Q: What does r²SCAN+rVV10 give for a (011) slab of Ag$_2$HgGeSeS$_3$ in P1?
A: The surface energy is 0.5 J/m2.

Q: What does r²SCAN give for Ce$_2$NiRh$_3$ in R$\bar{3}$m?
A: The largest atomic moment is 0.73 μB, the magnetisation is 0.16 T, the size of the spin polarisation at Fermi level is 54 % and the lead of parallel spins over the best other order is 10 meV per magnetic atom.

Task: estimate the the study of a defect (r²SCAN+rVV10, along one configuration coordinate) result for substitutional Au on the Hg site in ordered Hg$_{0.25}$Zn$_{0.75}$Se in Pmn2$_1$.
Answer: width of the defect's emission band at half its height, at 300 K 0.23 eV and defect's Huang-Rhys factor 7.6

Q: What does r²SCAN, against HSE06's band edges give for substitutional Na on the Y site in Gd2S3-type Y$_2$O$_3$?
A: The defect's deepest level, from the nearer band edge is 1.14 eV.

Q: What does DD-RSH-CAM with spin-orbit coupling give for Sn$_3$WO$_6$ in C2/c?
A: The theoretical excess of the least direct gap over the band gap by DD-RSH-CAM is 0.00 eV.

Q: What does r²SCAN give for a (11$\bar{2}$3) slab of TiVO$_3$ in R3c?
A: The surface energy is 1.6 J/m2.

Q: What does r²SCAN give for ZrV$_3$C in Pnma?
A: The density is 6.54 g/cm³, the energy above competing phases is 100 meV/atom, the cohesive energy is 5.78 eV/atom and the states at Fermi level is 0.85 per eV per atom.

Task: estimate the r²SCAN result for a dilute As solute in Ti3AlC2 in P63/mmc.
Answer: heat of solution of As on C's site 0.68 eV, heat of solution of As on C's site at saturation 2.70 eV and change of volume by one atom of As on C's site 13.8 Å³

Q: What does HSE06 give for Sr$_4$V$_4$O$_{11}$ in C2/c?
A: The formation energy is -2.9 eV/atom.

Task: estimate the r²SCAN+U result for Sr$_{16}$Ni$_{15}$OsO$_{48}$ in Cm.
Answer: volume 12 Å³/atom

Task: estimate the r²SCAN+rVV10 result for Cd$_3$TeSe$_2$ in Fdd2.
Answer: formation energy -0.7 eV/atom

Task: estimate the r²SCAN result for Ta$_{11}$ReSi$_{24}$ in C2.
Answer: formation energy -0.4 eV/atom